{"compound": "N on O's site in a stack of amorphous Al2O3 between TiN(001) electrodes with 5.2 more O per nm²", "system": "1.9 Å from the electrode's outer plane at interface 1, at a site bonded to 2 Al + 1 Ti, 8.6×10¹³ per cm²", "method": "DFT-r2SCAN", "remark": "one site in one model; not checked against measurements", "formation energy with the electron reservoir at the electrode Fermi level and N2 and O2 molecules as the atomic reservoirs [eV]": 3.76}
{"compound": "greenockite (cadmium monosulfide)", "system": "O in an interstitial position", "method": "r²SCAN+rVV10", "QTAIM charge of the O atom with the defect in the +1 charge state [e]": -1.16, "QTAIM charge of the O atom with the defect in the 0 charge state [e]": -1.21, "QTAIM charge of the O atom with the defect in the -2 charge state [e]": -1.24}